First-principles data

MgB(11-20) (space group R-3m), slab thickness = 4.7 Å / hybrid DFT (HSE06) / work function: 3.8 eV
Al3ZnSc3Si2(10-10) (space group P-62m), slab thickness = 5.8 Å / hybrid DFT (HSE06) (remark: doubtful) / work function: 3.2 eV
Pt3GeBi5, slab cut parallel to the (10-10) plane, around 11 Å in thickness, indices relative to the ordered structure's axes / hybrid DFT (HSE06) (remark: doubtful: this k-mesh is coarse for a metal) / work function: 4.3 eV
Ta4W5Mo (space group P4/mmm), (110) surface, 6.8 Å film / DFT (r2SCAN) / work function: 4.8 eV
SnNiCuAg(010) (space group P21/m), slab thickness = 6.5 Å / DFT (PBEsol) / work function: 4.6 eV
PtCaAs(11-20) (space group P-6m2), slab thickness = 6.3 Å / DFT (LDA) / work function: 4.3 eV
CdTl2GeS4(001) (space group I-42m), slab thickness = 13.0 Å / DFT (r2SCAN) (remark: doubtful) / work function: 5.6 eV
CuPd3Pt2(101) (space group P4/mmm), slab thickness = 10.7 Å / HSE12s / work function: 4.9 eV
Heusler InPt2Sc(110), slab thickness = 11.5 Å / hybrid DFT (HSE06) / work function: 4.1 eV
ZnMnCr2F8(100) (space group C2/m), slab thickness = 10.2 Å / vdW-DF2 (remark: not the ground state) / work function: 4.0 eV
YbB6 (space group Pm-3m), (110) surface, 11.6 Å film / N12 / work function: 4.9 eV [experimental value: YbB6 (Pm-3m): work function 3.13 eV (thermionic)]
Y3Ir (space group Pnma), (100) surface, 3.6 Å film / r2SCAN+SOC / work function: 2.9 eV
PdHf2Si2(100) (space group Immm), slab thickness = 7.6 Å / r2SCAN+SOC / work function: 4.0 eV
BiCu, Sb at the Bi position (11-fold site) in a sheet, site fraction 1/16 / hybrid DFT (HSE06) (remark: doubtful) / work function: 4.0 eV
Ga5AgCa6(010) (space group Cmmm), slab thickness = 7.7 Å / DFT (PBEsol) / work function: 3.5 eV
MgHfIr2 (space group P4/mmm), (110) surface, 9.1 Å film / DFT (r2SCAN) / work function: 4.6 eV
MnCr2, slab cut parallel to the (0001) plane, around 12 Å thick, {111} surface in the parent cubic setting / MS1 / work function: 4.1 eV
SnCdAsSb(11-20) (space group R3m), slab thickness = 6.7 Å / MS-PBEl (remark: doubtful) / work function: 4.8 eV
MnKTe2(100) (space group I-4m2), slab thickness = 8.5 Å / hybrid DFT (HSE06) (remark: doubtful) / work function: 4.7 eV
VAu (space group P21/m), (100) surface, 5.5 Å film / HISS / work function: 4.1 eV
Au4VHf(110) (space group P4/mmm), slab thickness = 4.9 Å / DFT (r2SCAN) (remark: doubtful) / work function: 4.5 eV
Cr2W3V3, slab cut parallel to the (010) plane, ~8 Å thick ({110} of the parent tetragonal lattice) / DFT (r2SCAN) / work function: 4.8 eV
AlLa2Mg(110) (space group P4/mmm), slab thickness = 5.3 Å / hybrid DFT (HSE06) / work function: 3.3 eV
TaNiSi (space group R-3m), (10-11) surface, 9.9 Å film / MS-PBEl / work function: 4.6 eV
BaGa2Al4 (space group Cmmm), (110) surface, 8.6 Å film / MGGAC / work function: 4.1 eV
Ni4PtCo4(110) (space group I4/mmm), slab thickness = 21.2 Å / DFT (PBEsol) / work function: 5.0 eV
ErPtSb (space group F-43m), (110) surface, 4.6 Å film / DFT (PBEsol) / work function: 3.4 eV
ZnZr2Mg2, slab cut parallel to the (001) plane, thickness: approx. 10 Å, indexing: ordered cell, substitution: Hg for outermost Mg / optB88-vdW / work function: 4.2 eV
AlPt2Y3Mg3(10-10) (space group P-62m), slab thickness = 6.4 Å / DFT (PBEsol) / work function: 3.1 eV
BaTiNiAs2, (100) film, about 12 Å thick, with Hf for the outermost Ti / DFT (PBEsol) / work function: 3.8 eV
SnFeMnTa(110) (space group F-43m), slab thickness = 6.4 Å / DFT (PBEsol) (remark: doubtful) / work function: 4.5 eV
orthorhombic NiMnGe(010), slab thickness = 3.6 Å / DFT (PBEsol) (remark: doubtful: this method may have relaxed the cell to another structure than the given one) / work function: 4.7 eV